DFT results

We ran DFT (r2SCAN) on monoclinic SrBiO3 (P2_1/c) and found that its energy to give off O2 is 1.57 eV per molecule and its mass that the first step gives off as O2 is 2.3 %.

When monoclinic ZnSnO2(20-1) surface (C2/m) is calculated with DFT (r2SCAN), the ionization energy is 5.5 eV.

We ran DFT (r2SCAN) on the (411) surface of ScAu8 (I4/mmm) and found that its surface energy is 0.9 J/m².

We ran DFT (r2SCAN) on rhombohedral Li6MgGa2(10-10) surface (R-3m) and found that its work function is 3.4 eV.

When tetragonal Zn2TiO4 is calculated with hybrid DFT (HSE06), the computed least direct gap is 4.16 eV. Measurements on Zn2TiO4 (cubic inverse spinel, Fd-3m) find an optical gap of 3.44 eV (direct Tauc plot, phase assigned within multiphase powder, diffuse reflectance Tauc plot).

When CaAu2Cd5 (Immm) is calculated with DFT-PBEsol, the density is 9.63 g/cm³, the energy above competing phases is 10 meV/atom and the states at Fermi level is 0.35 per eV per atom.

When hexagonal Hf2AlB6(0001) surface (P6/mmm) is calculated with DFT (r2SCAN), the work function is 4.7 eV.

We ran DFT-PBEsol on V2GaC (P63/mmc) and found that its volume is 12 Å³ per atom.

We ran hybrid DFT (HSE06) on tetragonal NaAlS2 (I-42d) and found that its computed least direct gap is 4.77 eV.

We ran derived from r2SCAN and from the RPA on the volume (on r2SCAN's orbitals) on trigonal SrAg3Sb2 (P-3m1) and found that its shrinkage by the RPA is 1.9 %.

When antiperovskite Ti3InC (Pm-3m) is calculated with DFT (r2SCAN), the phonon-limited resistivity at 300 K is 43 μΩ cm.

We ran DFT (r2SCAN) on spinel HgAl2S4(210) surface and found that its surface energy is 0.6 J/m².